Calculated properties

1. Al<sub>2</sub>Ni<sub>2</sub>Ru<sub>3</sub>Ti<sub>3</sub> (Amm2), (010)-oriented surface, thickness t = 4.1 Å: WC work function Φ 4.1 eV